Computed values

low-density non-crystalline InGaZnO4 (mass density 5.53 g/cm³), In atom (bonded to 5 O; 2.99 Å from the defect) at interstitial H (charge +1; as a hydroxyl; nearest metals In at 2.6 Å, Ga at 2.6 Å, In at 3.0 Å, Ga at 3.0 Å and Zn at 3.5 Å)
functional: DFT-r2SCAN
remark: such values missed their lab check, which had only other elements; a learned potential made the glass; includes a lasting rearrangement of the glass
C_Q (e²qQ/h) of ¹¹⁵In: -263 MHz
quadrupole asymmetry parameter η: 0.47